DFT results

amorphous SiO₂ slab bearing 4.1 OH per square nanometer of surface, band of the symmetric Ru-C stretch of CH bonded to two C and Ru (mixed with the Ru-O stretch of OH bonded to Ru and Si; one mode per cell) at the reacting site before the step O-H* + O-Ru(C5H5)* → (O)2Ru* + CpH (earlier: RuCp2 binds at O-H and loses Cp as CpH), 1.5 nm² supercell | rev-vdW-DF2 (remark: not checked against measurements; one small patch, and a learned potential made the glass; less sure, as it couples to atoms that were held) | infrared intensity (per cell, field normal to the surface): 0.4 km/mol